Computed values

With LAK on r²SCAN geometries, we obtain for an In atom (bonded to 5 O and 1 H; to 6 O without the defect; 2.36 Å from the defect) (the higher in coupling of 2 such) at an O vacancy holding two H (charge +2; as one H on metal and a hydroxyl; the missing O was bonded to 2 In and 2 Ga; nearest metals Ga at 1.8 Å, In at 2.4 Å, Ga at 2.4 Å, In at 2.4 Å and Ga at 3.4 Å) in amorphous In-Ga oxide (In:Ga = 3:1) (remark: such values missed their lab check, which had only other elements; a learned potential made the glass) a quadrupole coupling C_Q of ¹¹⁵In of -241 MHz.